Calculations on orthorhombic Fe4Co2GaBi2 (space group No. 63) with a learned potential, on slabs that it relaxed and DFT didn't yield a weighted surface energy ⟨γ⟩ from the Wulff construction (slabs optimised with an ML potential, not with DFT) of 1.03 J/m^2, a percentage area of the dominant form in the equilibrium habit, from slabs optimised with a machine-learned interatomic potential and not DFT of 55 %, a flatness of the equilibrium crystal shape from slabs relaxed with a machine-learning potential rather than DFT of 1.23, an equilibrium morphology elongation (slabs optimised with an ML potential, not with DFT) of 1.48 and a sphericity Ψ of the Wulff construction from slabs optimized with a machine-learned interatomic potential and not with DFT of 0.89.
With a search for hops corrected in HSE06 (with a learned potential, which alone relaxed some or all structures), we obtain for monoclinic DyTaO4 (space group No. 13) (ion: Cu, by: interstitial, directions: 1) a HSE06-calculated migration energy Em of Cu_i along the easiest route of 0.7 eV.
Calculations on MgGa26N27 (space group F-43m) with r²SCAN yield a shear elastic modulus of 99 GPa and an E-modulus of 253 GPa.
With r²SCAN, we obtain for Os2ZnGa2 (space group I4/mmm) (remark: the magnetic order is undecided) a maximum magnetic moment on an individual atom of 0.08 μB, a saturation magnetization of 0.03 T, a magnitude of the spin polarization at the Fermi level of 19 % and an energy gain of the FM state over the most stable alternative spin configuration of 0.0 meV per magnetic atom.
With HSE06, we obtain for SrGd3YSi3O13 (space group P63) a theoretical energy gap of 6.44 eV.
Calculations on CsC7Te (space group R-3) with r2SCAN+rVV10 yield a theoretical density of 3.31 g/cm3, a signed distance to the hull of all other phases (positive above) of 49 meV/atom, a cohesive energy Ec of 6.56 eV per atom and a density of states at the Fermi energy of 0.11 per eV per atom.
With RPBE, we obtain for the orthorhombic Nb4C3 (2 0 1) surface (space group No. 65) an Ead of N using RPBE of -2.01 eV.
Calculations on CrB-type YCo with r²SCAN yield a shear elastic modulus of 31 GPa and an E-modulus of 80 GPa.
With r2SCAN+rVV10, we obtain for monoclinic Li2Cr2O7 (space group No. 15) a bulk modulus B0 of 36 GPa.
Calculations on Tm2OS2 (space group P21/c) with r2SCAN+rVV10 yield a formation enthalpy of -3.03 eV per atom.
Calculations on F on O's site in SrTa2O6 (space group Pbcn) with the study of a defect in HSE06 (on r2SCAN's structures) yield an impurity donor depth below the bottom of the conduction band with the HSE06 hybrid functional of 1.11 eV, a HSE06 defect acceptor level above the VBM of 4.88 eV and a HSE06 ionization energy of the deepest defect level, measured from the nearer band edge of 1.11 eV.
Calculations on Pr4Th6H6Se15 (space group P63/m) with HSE06 (remark: 4f levels left out) yield a theoretical minimum direct energy gap of 1.88 eV.
With r2SCAN+rVV10, we obtain for trigonal Na2Y2BiTe2 (space group No. 164) a total magnetic moment per atom of 0.00 Bohr magnetons per atom.
With r²SCAN, we obtain for the tetragonal V2CuGa4 (0 0 1) surface (space group No. 127) a work function φ of 3.63 eV.
With r2SCAN+U, we obtain for the (010) surface of BaNiAs2O7 (space group P-1) (on: cation) a CO adsorption energy at a metal or metalloid cation site of -0.25 eV, a H2O adsorption energy at a metal or metalloid cation site of -0.88 eV and a ΔΔE_ads(CO − H2O) at a metal/metalloid ion site of 0.62 eV.
With r²SCAN, we obtain for Ba2MgAl5Si2 (space group P-4m2) a surface energy of the most stable facet and termination of 0.69 J/m^2.
Calculations on monoclinic Mg7Be8InS16 (space group No. 3) with r2SCANh yield a volume of 18.3 Å^3/atom.
With r²SCAN, we obtain for cubic NiCu6Al8 (space group No. 221) a formation enthalpy of -0.26 eV per atom.
Calculations on Ti2Ta2C2Bi (space group P63/mmc) with r²SCAN yield a shear elastic modulus of 85 GPa and an E-modulus of 220 GPa.
Calculations on cubic ordered InAs0.25P0.75 (space group No. 215) with r2SCAN+rVV10 yield a total magnetic moment per atom of 0.00 Bohr magnetons per atom.
With r²SCAN, we obtain for tetragonal CsPt4Ge4 (space group No. 87) a shear elastic modulus of 41 GPa and an E-modulus of 109 GPa.
Calculations on the monoclinic Bi2Mo5O18 (2 0 1) surface (space group No. 5) with HSE06, as a correction to r2SCAN+rVV10 yield an ionisation energy calculated with HSE06 of 8.61 eV and a hybrid-functional (HSE06) electron affinity at the most stable facet of 5.25 eV.
Calculations on orthorhombic ZnTiMoO6 (space group No. 60) with HSE06 yield a theoretical energy gap of 3.74 eV.
Calculations on monoclinic Cu4Mg4NiO9 (space group No. 12) with HSE06 yield a theoretical minimum direct energy gap of 3.29 eV, a theoretical density of 5.30 g/cm3 and a signed distance to the hull of all other phases (positive above) of 32 meV/atom.
With r²SCAN, we obtain for tetragonal NaAgZnGeO4 (space group No. 82) a bulk modulus B0 of 90 GPa.
With r2SCAN+rVV10, we obtain for the (111) surface of Cs4AsF3 (space group Cmcm) an ionization energy of 1.58 eV.
Calculations on monoclinic Li2CaMgAl2N4 (space group No. 7) with r²SCAN yield a bulk modulus B0 of 113 GPa.
With r²SCAN, we obtain for the tetragonal LiBe2BO4 (1 0 3) surface (space group No. 121) a specific surface energy of 1.50 J/m^2.
With r²SCAN, we obtain for the B20 FeGe (1 0 0) surface (space group No. 198) a specific surface energy of 1.17 J/m^2.
Calculations on the monoclinic LiTl2In3F12 (0 0 1) surface (space group No. 14) with r2SCAN+rVV10 yield a specific surface energy of 0.53 J/m^2.
Calculations on TiZnGa2 (space group Pmma) with r²SCAN yield a bulk modulus B0 of 118 GPa.
Calculations on monoclinic PdMoO4 (space group No. 15) with r2SCAN+U yield a formation enthalpy of -1.41 eV per atom.